Simulation summary

LaAlO3 (#74), substitutional calcium on the lanthanum site (Ca_La), 25% Ca-doped by LAK (remark: doubtful) → net spin moment of the cell 0.005 μB, largest spin moment on one atom 0.001 μB
MgMnSeTe (#6), substitutional gallium on the manganese site (Ga_Mn), substituted fraction x = 1/8 by RPBE (remark: doubtful: the moment doesn't fit the electron count, so bands are partly filled on this k-mesh) → net spin moment of the cell 5.029 μB, largest spin moment on one atom 4.474 μB
Pb2WMoO8 (#5), substitutional gallium on the lead site (Ga_Pb) (site 1 of 2), substituted fraction x = 1/4 by DFT-PBE → net spin moment of the cell 1 μB, largest spin moment on one atom 0.409 μB
Mg2GeSiO6 (#146), neutral magnesium-on-germanium antisite defect (Mg_Ge), 40-atom supercell by DFT-r2SCAN → net spin moment of the cell 2 μB, largest spin moment on one atom 0.163 μB
Ga3AlN2P2 (#8), neutral gallium vacancy defect (Vac_Ga) (next to 2 N), 32-atom supercell by DFT-r2SCAN → net spin moment of the cell 0.995 μB, largest spin moment on one atom 0.229 μB
monoclinic LiBO2, neutral boron vacancy defect (Vac_B), 32-atom supercell by DFT-PBE → net spin moment of the cell 3 μB, largest spin moment on one atom 0.637 μB
LiMgH3 (#161), neutral lithium-on-magnesium antisite defect (Li_Mg), 70-atom supercell by DFT-PBE → net spin moment of the cell 1 μB, largest spin moment on one atom 0.029 μB
Mo2S2SeTe (P3m1), Sb substituting for Mo (site 4 of 4), 1 in 12 by vdW-DF (remark: doubtful) → net spin moment of the cell 0.166 μB, largest spin moment on one atom 0.137 μB